Calculated properties

a single Sn adatom on bare tetragonal W2N(001), of the β-Mo2N type by RPBE (remark: the same calculation in r2SCAN+rVV10 missed its lab check on barriers; the surface is metastable, as it has a lower form) => adatom migration barrier for hopping in the most favourable direction 1.151 eV
O vacancy with 2 added F atoms near the amorphous ZrO2/amorphous SiO2 interface, 0.3 Å into the amorphous ZrO2 from interface 1 by r²SCAN (remark: one site in one model; not checked against measurements) => Eb relative to 2 free F atoms (positive if bound), at fixed charge q = 0 11.46 eV, total energy gain from adding 2 free F atoms, with the Fermi level at the bottom of the conduction band of amorphous ZrO2 11.46 eV